Computed values

| compound | symmetry | functional | calculated direct gap Eg^dir [eV] | bandgap calculated with spin–orbit coupling (SOC) [eV] |
|---|---|---|---|---|
| orthorhombic ordered Ba0.25Sr0.75O | Cmmm, orthorhombic | HSE06 | 4.16 | 4.11 |